First-principles data

Within r²SCAN+rVV10//rev-vdW-DF2, the reaction Rh(C2H4)2(acac)* → Rh(CH3C(O)CHC(CH2)O)(C2H4)2* + H* on Rh(211) precovered with 11.2 H per nm² (1.78 nm² cell, acac: acetylacetonate) (remark: the same calculation in rev-vdW-DF2 missed its lab check on clean surfaces' barriers; the slab's lower magnetic state isn't used; it binds differently on the clean surface) is found to have a coverage-induced shift of the transition-state energy from its clean-surface value, both relative to the gas phase of 0.68 eV.
the reaction CH3OH* → CH2OH* + H* on Ir(111) precovered with 1.9 (Cp) per nm² (1.61 nm² cell) was studied in rev-vdW-DF2 (remark: this method missed its lab check on clean surfaces' barriers; the layer has a lower arrangement that the search missed; it binds differently on the clean surface; the clean surface's cell may differ in width), where its coverage-induced shift of the transition-state energy from its clean-surface value, both relative to the gas phase equals 0.17 eV.